First-principles data

When gaseous Al(nBu)Cl2 is calculated with PBE0-D3(BJ), the Al-C distance (centre to ligand) is 1.939 Å, the Al-Cl distance (centre to ligand) is 2.100 Å, the intrinsic atomic orbital charge on the central Al is 1.03 e and the Bader charge on the central Al is 2.34 e. When HfCl4 adsorbed on a full inhibitor layer of aniline (bound by aniline + OH* → C6H6N* + H2O; 4.2 per nm²), less one molecule per cell, on a-HfO2 (6.7 OH/nm²) (slab cell with a surface area of 1.19 nm²) is calculated with optB88-vdW//r²SCAN+rVV10 (remark: not checked against measurements; it binds more strongly between the inhibitors; one patch of a glass that a learned potential made), the molecular adsorption energy (negative if bound) is -0.84 eV. We ran rev-vdW-DF2//r²SCAN+rVV10 on the reaction O-H* + RuO4 → O-RuO3(OH)* on hydroxylated α-cristobalite SiO2(101) (4.9 single silanols/nm²) (slab cell with a surface area of 1.63 nm²) (remark: not checked against measurements) and found that its reaction energy (from the separated reactants to the adsorbed products) is 0.62 eV. When AlH(CH3)Br(a) → AlHBr(a) + CH3(a) at the Al-terminated Al3Ti(110) surface is calculated with RPBE//rev-vdW-DF2 (remark: the saddle is mainly another motion than the bond's breaking), the activation barrier from the adsorbed reactant is 0.55 eV and the energy of the transition state relative to the gas-phase reactant is -0.61 eV. When an N atom (bonded to 3 C, and to Ti of the surface) of intact adsorbed NMe3 on clean C54-TiSi2(001) (θ = 0.64 nm⁻²) is calculated with r²SCAN ΔSCF on r²SCAN+rVV10 geometries (remark: its lab check passed, but had no case like this; the thin slab distorts; the surface is metastable, as it has a lower form), the core-level N 1s binding energy (from the Fermi level, calibrated to one measured line) is 400.77 eV. We ran LAK on r²SCAN geometries on the c-type screw dislocation threading along [0001] in indium nitride (InN) (space group P63mc, hexagonal) (Burgers vector [0001], line along [0001], core structure: double 6 ring, with its middle columns unbonded, dipole array with cores 21 Å apart) (remark: the same calculation in HSE06 missed its lab check; the cell has little or no gap, so it may not be converged) and found that its highest filled level above the bulk valence band (with a bulk gap of 0.23 eV) is 0.74 eV and its lowest empty level above the bulk valence band (with a bulk gap of 0.23 eV) is 0.86 eV. We ran ωB97M-V//ωB97X-D3(BJ) on gaseous Zn(NEt2)2 (name: bis(diethylamido)zinc) (remark: the ion is at best metastable) and found that its Zn 4s share of the extra electron's orbital in the relaxed anion is 44 %, its N 2p share of the extra electron's orbital in the relaxed anion is 17 %, its N 2s share of the extra electron's orbital in the relaxed anion is 4 %, its H 1s share of the extra electron's orbital in the relaxed anion is 4 %, its share of the extra electron's orbital in the relaxed anion that lies outside the free atoms' occupied shells is 27 % and its root-mean-square radius of the extra electron's orbital in the relaxed anion is 2.3 Å. We ran r²SCAN on r²SCAN+rVV10 geometries on a Cl atom (bonded to Al; one of 2 alike) of intact adsorbed AlCl3 on (2×2)-O/Ru(0001) (0.25 ML, hcp hollow) (θ = 0.99 nm⁻²) and found that its Bader charge of Cl (ground state) is -0.80 e, its Bader charge of Cl (with the core hole, counting its charge) is 0.00 e, its adsorbate's gain of Bader electrons with the core hole (which overstates the charge transfer) is 0.26 and its range of the initial-state Cl 2p3/2 shifts over the like atoms (highest less lowest) is 0.12 eV. When an In atom (bonded to 5 O and 1 H; to 6 O without the defect; 2.42 Å from the defect) at an O vacancy holding two H (charge +2; as one H on metal and a hydroxyl; the missing O was bonded to 1 In and 3 Zn; nearest metals Zn at 1.9 Å, Zn at 1.9 Å, In at 2.4 Å, Zn at 2.5 Å and Zn at 3.0 Å) in amorphous InZnO_x (In/Zn = 1/3) is calculated with LAK on r²SCAN geometries (remark: such values missed their lab check, which had only other elements; a learned potential made the glass; the sign means little, as η is near 1), the quadrupole coupling C_Q of ¹¹⁵In is -209 MHz. When the reaction MoNI* + H* → MoN* + HI* on Mo/N-terminated β-Mo2N(001) is calculated with optB88-vdW//rev-vdW-DF2 (remark: this method puts whole depositions too far uphill), the reaction energy (each species adsorbed separately) is 2.43 eV. We ran r²SCAN+rVV10 on r²SCAN geometries on a single Zn interstitial in amorphous SiOₓ, x = 1.5 (charge state 0, averaged over the lowest-energy site in each cell) (remark: not checked against measurements; the glass is a bond-switching model) and found that its solution energy (against bulk Zn) is 1.31 eV and its solution energy (against a free Zn atom) is -0.38 eV. We ran r²SCAN+rVV10 on BaTiO3 (perovskite) (P4mm film in (001) orientation, in-plane lattice locked to SrRuO3, pseudocubic axes labeled so that a ≤ b) (remark: not checked against measurements; the cell is polar, so this may be a frozen ferroelectric's response) and found that its ionic polarization from formal charges is 27.6 μC/cm². We ran transition-state theory on rev-vdW-DF2//r²SCAN+rVV10 on the reaction Ru(PhEt)(Et-chd) → Ru(PhEt)* + Et-chd (Ru(PhEt)(Et-chd) = (1-ethyl-1,4-cyclohexadiene)(ethylbenzene)ruthenium) on amorphous Si3N4 with surface densities of 4.3 NH2 and 4.3 NH per nm² (1.16 nm² slab cell, gas phase at 10 Pa) (remark: not checked against measurements; its edge-sharing tetrahedra may be unusually reactive; one patch of a glass that a learned potential made; the slab has a lower form) and found that its Arrhenius activation energy of desorption of the gaseous product (250 °C) is 0.38 eV and its log10 of the rate constant of desorption of the gaseous product in s⁻¹ (250 °C) is 12.7. When polar orthorhombic (Pca21) ZrO2 with La on 6.25% of the cation sites and compensating vacancies on 1.56% of the O sites ((111) film at +1% biaxial strain, one quasi-random Zr30La2O63 cell) is calculated with r²SCAN+rVV10 (remark: not checked against measurements), the mean static permittivity (at fixed strain) is 27.8, the static permittivity normal to the film (at fixed strain) is 27.3, the mean optical permittivity is 5.01, the static permittivity along the long axis a (at fixed strain) is 23.0, the static permittivity along b (at fixed strain) is 28.7 and the static permittivity along the polar axis c (at fixed strain) is 31.7. When layered hexagonal phase of Al0.75Sc0.25N with an indium cation fraction of 2.08%, constrained to stay flat (unstressed, disorder represented by a single Al35Sc12InN48 quasirandom cell) is calculated with HSE06 on r²SCAN+rVV10 geometries (remark: this method missed its lab check), the calculated band gap (counting any defect levels) is 3.1 eV. We ran r²SCAN-D4//ωB97X-D3(BJ) on the gas-phase ion-pair formation e⁻ + InCl2(SMe) → InCl(SMe)⁺ + Cl⁻ + e⁻ (remark: not checked against measurements) and found that its thermochemical threshold energy at 0 K is 7.61 eV. When an O atom (bonded to 3 Al at 1.78 to 1.82 Å; 2.7 Å from the defect's centre; 3.8 Å into the amorphous Al2O3 from the electrode's outer plane) at an O vacancy (3.9 Å into the amorphous Al2O3 from the electrode's outer plane) in a stack of TiN(001)/a-Al2O3/TiN(001) stack with 5.2 extra O atoms per nm² is calculated with PBEsol ΔSCF on r²SCAN geometries (remark: atoms' shifts narrowly missed their lab check; one small model of the interface; the stack has a lower, rebuilt form; the oxide's binding energies are probably too high), the core-level O 1s binding energy (from the Fermi level, calibrated to one measured line) is 531.78 eV. When the gas-phase dissociative ionization e⁻ + OiPr → iPr⁺ + O + 2 e⁻ (parent molecule: isopropoxyl radical) is calculated with r²SCAN-D4//ωB97X-D3(BJ) (remark: not checked against measurements), the thermochemical threshold energy at 0 K is 11.34 eV. When a defect pair of a P-for-Si substitution and the H interstitial in 4H-silicon carbide (4H polytype, charge +1, spin 1/2, on the hexagonal site of Si, about C3v symmetry, nucleus: C with 4 Si at 1.87 to 1.90 Å, 3.55 Å from the atom with the most spin, mean of 3 alike) is calculated with r²SCAN on HSE06 geometries (remark: this charge is never the stable one; in a test radical the isotropic part was over 25% off the all-electron value), the isotropic ¹³C hyperfine coupling a is 4.41 MHz and the axial ¹³C hyperfine coupling b (A∥ = a + 2b) is 0.23 MHz. When antipolar orthorhombic (Pbca) ZrO2 with Y on 12.5% of the cation sites and F on 6.25% of the anion sites (stress-free, one quasi-random Zr28Y4O60F4 cell) is calculated with r²SCAN+rVV10, the mean Bader charge of Y is 2.26 e, the mean Bader charge of Zr is 2.69 e, the mean Bader charge of O is -1.35 e and the mean Bader charge of F is -0.82 e. We ran B2GP-PLYP-D3(BJ)//ωB97X-D3(BJ) on the process ClO2F(g) + e⁻ → ClOF(g) + O⁺(g) + 2e⁻ (remark: not checked against measurements) and found that its thermochemical threshold energy at 0 K is 16.61 eV. When HNMe2 adsorbed on hydroxylated anatase TiO2(001), with 4.7 terminal OH per nm² (coverage 0.78 per nm², reacted: C2H8N (with H from the surface, unbound)) is calculated with rev-vdW-DF2//r²SCAN+rVV10 (remark: not checked against measurements; the real surface's reconstruction is left out; other products may be lower), the reactive adsorption energy from the gas (negative if exothermic) is -1.37 eV. When Ti-site Ru in amorphous Ti42Si8N50 (averaged over sites) is calculated with RPBE on r²SCAN geometries (remark: not checked against measurements; a learned potential made the glass; some hops don't start from their lowest state; the electronic state varies in some hops; sites were chosen for an easy hop of the host's atom), the barrier to hop into a neighbouring Ti vacancy is 1.06 eV. When the reaction O-H* + WCl5 → O-WCl4* + HCl at a full inhibitor layer of bis(dimethylamino)dimethylsilane (bound by SiMe2(NMe2)2 + H* → SiC4H12N* + C2H7N; 1.8 per nm²), less one molecule per cell, on a-Al2O3 (7.2 OH/nm²) (1.11 nm² slab cell, gas phase at 10 Pa) is calculated with transition-state theory on HSE06-D3(BJ)//r²SCAN+rVV10 (remark: not checked against measurements; one patch of a glass that a learned potential made; the slab has a lower form; with estimated vibrations), the log10 of the net rate per site in s⁻¹, ignoring competing reactions (250 °C) is 4.1, the log10 of the net rate per site in s⁻¹, ignoring competing reactions (400 °C) is 4.0 and the log10 of the net rate per site in s⁻¹, ignoring competing reactions (550 °C) is 4.0. We ran HSE06 on r²SCAN geometries on a Ga atom (bonded to 4 O; 3.63 Å from the defect) at an O vacancy (charge +2; the missing O was bonded to 1 Ga and 2 Zn; nearest metals Ga at 2.0 Å, Ga at 3.0 Å, Zn at 3.0 Å, Zn at 3.0 Å and Ga at 3.1 Å) in a-InGaZnO4 (cooling rate 270 K/ps) (remark: such values missed their lab check; a learned potential made the glass; includes a lasting rearrangement of the glass) and found that its quadrupole coupling C_Q of ⁷¹Ga is 13.2 MHz. We ran LDA on r²SCAN geometries on slip by 1/2[1-10] on the (111) plane in gallium arsenide (GaAs) (space group F-43m, cubic) (shuffle set, 3% compressive strain normal to the slip plane, including work against the constant normal stress) (remark: not checked against measurements) and found that its unstable stacking fault energy (also relaxed sideways) is 1057 mJ/m². We ran r²SCAN on lithium tantalate (LiTaO3) (space group R3c, rhombohedral) (LiNbO3-type, uniaxial tension along [2-1-13], other stress components relaxed) (remark: not checked against measurements) and found that its engineering tensile strain at the peak stress is 8.8 %. When gaseous YCl2(NHMe)⁺ (doublet, cation of: dichloro(methylamido)yttrium) is calculated with ωB97X-D3(BJ), the Hirshfeld charge on the Y atom is 1.05 e, the Hirshfeld charge on each Cl atom is -0.21 e, the Hirshfeld charge on the methylamido ligand is 0.37 e, the Hirshfeld spin population on the Y atom is 0.04, the Hirshfeld spin population on each Cl atom is 0.01 and the Hirshfeld spin population on the methylamido ligand is 0.95. When an O atom (neighbours Zn at 2.01 Å (which has 4 O), Zn at 2.03 Å (4 O), Zn at 2.09 Å (4 O), In at 2.24 Å (5 O); 2.35 Å from the defect) at interstitial H (charge 0; as H on metal; nearest metals Zn at 1.8 Å, Zn at 1.8 Å, Zn at 2.9 Å, Zn at 3.1 Å and In at 3.6 Å) in amorphous InZnO_x (In/Zn = 1/1) is calculated with LAK on r²SCAN geometries (remark: a learned potential made the glass; this form is never the stable one in HSE06), the net s spin on the atom (in its PAW sphere) is 0.007 electrons and the net p spin on the atom (in its PAW sphere) is 0.191 electrons. We ran harmonic transition-state theory on RPBE//rev-vdW-DF2 on the surface reaction H2O(ads) + O(ads) → 2 OH(ads) on Ni(111) (remark: a lower minimum lies just before the saddle) and found that its log10 of the forward rate constant in s⁻¹ (200 °C, per site at unit coverages) is 7.6, its log10 of the forward rate constant in s⁻¹ (300 °C, per site at unit coverages) is 8.3 and its log10 of the forward rate constant in s⁻¹ (400 °C, per site at unit coverages) is 8.8. When an isolated slab with 8 metal-atom layers built from bulk P42/nmc ZrO2 in the (112) orientation (orientation given for a 3.6 × 3.6 × 5.2 Å bulk cell, 2×1 slab cell, adsorbate-free) is calculated with PBEsol on r²SCAN+rVV10 geometries (remark: not checked against measurements; it may have no barrier to the lower form; only metastable), the surface energy (mean of both faces) is 1.6 J/m2, the energy relative to the bulk monoclinic (P21/c) phase is 529.6 meV per cation and the magnitude of the difference between its faces' vacuum levels is 0.00 eV. We ran r²SCAN+rVV10 on a top Al atom (originally bonded to 5 F) carrying 2 acac (the surface has 2 F fewer) on five-coordinate site of α-AlF3(01-12) (A = 1.92 nm² per surface cell) (remark: a state may be metastable) and found that its Bader charge of the Al atom is 2.65 e, its total Bader charge of the ligands is -1.65 e, its outward displacement of the Al atom is 0.30 Å, its length of the Al atom's shortest bond to the surface is 1.80 Å and its number of the Al atom's remaining bonds to the surface is 4.